First-principles data

| crystal | system | theory | length of the new Zr-O bond in the product [Å] |
|---|---|---|---|
| OH-terminated α-cristobalite SiO$_2$(101) with 4.9 OH nm⁻² as single silanols | reaction O-H* + ZrBr4 → O-ZrBr3* + HBr (first ligand exchange), cell area 1.63 nm² | r2SCAN+rVV10 | 1.92 |